{"compound": "CsSeCN", "space_group": "P4/nmm, tetragonal", "system": "gap: HSE06", "method": "the Bethe-Salpeter equation (on r2SCAN's bands)", "BSE-calculated electron–hole binding energy of the lowest-lying spin-singlet exciton [eV]": 1.849, "energy offset ΔE of the lowest optically bright exciton from the lowest singlet state [meV]": 1089, "energy of the lowest singlet exciton relative to the lowest triplet [meV]": 628.7}
{"compound": "NaBeP", "space_group": "P63/mmc", "method": "DFT-HSE06", "volume per atom [Å³/atom]": 17.1}